HSE06 gives a Ta<sub>Zr</sub> center in antiferroelectric lead zirconate (remark: this charge state isn't settled) a nearest-neighbour Ta–O distance, charge state +1 of 1.93 Å, a displacement of Ta from the lattice site in charge state +1 of 0.02 Å, a nearest-neighbour Ta–O distance, charge state -4 of 1.96 Å and a displacement of Ta from the lattice site in charge state -4 of 0.21 Å.